Simulation summary

(0001)-oriented β-Si3N4 with 6.0 NH2 and 6.0 NH surface species per nm², band of the twist of NH2 bonded to Ru and Si (mixed with the wag of NH2 bonded to Ru and Si; one mode per cell) at the reacting site after the step Ru(chd)(CO)3 → Ru(chd)(CO)2* + CO (chd = 1,3-cyclohexadiene), A_cell = 1.5 nm²; r2SCAN+rVV10 (remark: such values missed their lab check in r2SCAN+rVV10; the product may have lower forms); harmonic vibrational frequency 1020 cm^-1
clean AlAs(110) surface, reaction Zn(C2H5)2(g) → ZnC2H5* + C2H5* (dissociative adsorption; ZnC2H5 goes to the As atom and C2H5 to the Al atom) at two bonded surface atoms (bare Al and bare As), lateral cell size 1.36 nm²; r2SCAN+rVV10 (remark: its k-points omit Γ, so the gap may be too wide); position of the slab's highest filled level on the vacuum scale prior to the reaction step -5.81 eV; slab LUMO energy relative to vacuum before the reaction step -3.97 eV
amorphous oxide with a metal composition of In:Ga:Zn = 2:1:1, In atom (bonded to 5 O; to 6 O without the defect; 2.57 Å from the defect) at an O vacancy (charge 0; the missing O was bonded to 3 In and 1 Zn; nearest metals Zn at 1.5 Å, In at 2.1 Å, In at 2.1 Å, In at 2.6 Å and In at 3.5 Å); r2SCAN (remark: not checked against measurements; a learned potential made the glass; it may ionize in a larger cell; with the core hole its sign may differ); initial-state ΔBE(In 1s) vs. the In mean in the defect-free film 0.68 eV; ΔEB(In 1s, initial state) with respect to the same site in the defect-free cell 0.18 eV
Pca21 Hf0.5Zr0.5O2 with S replacing 1.56% of the anions, fully relaxed, single Hf16Zr16O63S SQS; r2SCAN; average clamped static dielectric constant 24.2; static dielectric tensor component ε11 at fixed strain, with 1 along the long axis a 21.2; ε22^S (static) 26.4; static relative permittivity εr along the polar c-axis at constant strain 25.1
missing O atom near the interface of amorphous HfO2 with amorphous In3GaZn2O8, 0.8 Å into the amorphous HfO2 from interface 1, total charge +2, reaction: H in the O vacancy + H on a nearby anion → the vacancy + H2; HISS (remark: one path at one site in one model; the vacancy has moved by the end; may include a change elsewhere in the stack; the reactants have a lower arrangement; not checked against measurements); energy difference between final and initial states, E_f − Ei -0.85 eV
α-cristobalite SiO2(101) with 4.9 F per nm², then modified (O replaced by 2 F: 3.7 per nm²), recoil ejection of OSiF3 from the surface, entire OSiF3 fragment knocked perpendicularly away from the surface, initially held by 1 O–Si bond with its O atom 2.54 Å lower than the highest atom, lateral cell area 1.63 nm², 0 K; r2SCAN (remark: not checked against measurements); single-point removal energy of neutral OSiF3 with no geometry optimization 6.45 eV
amorphous oxide with a metal composition of In:Ga:Zn = 2:1:3, O atom (bonded to 1 In, 1 Ga and 2 Zn; 2.77 Å from the defect) at interstitial H (charge -1; as H on metal; nearest metals In at 1.9 Å, In at 2.5 Å, In at 2.5 Å, Zn at 2.5 Å and Ga at 2.7 Å); HSE06 on r2SCAN geometries (remark: such values missed their lab check; a learned potential made the glass; usually not the lowest form at this charge); C_Q (e²qQ/h) of ¹⁷O 3.43 MHz
SiF4(ads) → SiF3(ads) + F(ads) on Si-terminated Mo3Si(110) at an F precoverage of 14.8 nm⁻², lateral cell area: 1.35 nm²; RPBE//rev-vdW-DF2 (remark: the surface itself rearranges; the layer rearranges into a lower form than its reference; the layer has a lower arrangement that the search missed; the barrier may be too high, as the path starts above the reactants' lowest state; counts from the reactant's rearranged layer; the top may be too high, as its layer is in a higher form than the reactant's; may include a further rebuilding of the surface); reaction barrier measured from the adsorbed reactant 3.57 eV
bcc W Σ5 (310)[001] symmetrical tilt grain boundary with Zn impurity, A = 0.79 nm² per solute; PBEsol (remark: the same calculation in r2SCAN missed its lab check); E_seg at the most favorable segregation site, relative to a substitutional site in bulk W (negative if bound) -0.55 eV
low-density amorphous structure of InGaZnO4 at 5.24 grams per cubic centimetre, O atom (bonded to 1 In and 2 Ga; to 1 In, 2 Ga and 1 Zn without the defect; 3.29 Å from the defect) at an O vacancy with one H 2.3 Å away (charge +1; as H on metal; the missing O was bonded to 1 In, 1 Ga and 1 Zn; the metals nearest to the vacant site are In at 2.1 Å, Zn at 2.4 Å, Ga at 3.3 Å, In at 3.5 Å and Zn at 3.7 Å); LAK on r2SCAN geometries (remark: such values missed their lab check; a learned potential made the glass; includes a lasting rearrangement of the glass); C_Q (e²qQ/h) of ¹⁷O 3.78 MHz
short-circuited Pt/BaTiO3/Pt heterostructure (tetragonal P4mm film, all layers (001)-oriented), 17 cation planes thick, ending in TiO2, fcc Pt strained to fit the film, abrupt single-domain model, with Hf in place of all the outermost cations at its top interface, polarized toward the top interface, reached by spontaneous reversal from the opposite polarity, at the interface that the polarization points away from; r2SCAN+rVV10 (remark: not checked against measurements); out-of-plane separation Δz between the film's outermost cations and the electrode's terminating plane 2.17 Å; rumpling of the electrode's first atomic plane 0.00 Å; electrode Bader charge (half nearest the interface) 0.53 e/nm²; mean Bader charge on the outermost oxygen atoms of the film -1.14 e; Δz_max of the film's O beyond its outermost cations 0.06 Å
water-phase oxidation of Si-H in SiH2(NH2)-H, a model cluster for hydrogen-rich nitride or for polysilazane, by H2O2, with 3 extra water molecules treated explicitly, 1 mol L⁻¹ etchant, oxidation via a multistep mechanism; LC-ωPBE-D3(BJ)/SMD//B3LYP-D4 (remark: this method missed its lab check; probably overstates the barrier, as another protonated group would leave first); maximum Gibbs energy rise from the reactants or any minimum to a later transition state at 25 °C 115.8 kJ/mol; per-bond log10 TST rate (rate in s⁻¹) for 1 M etchant at T = 25 °C -7.5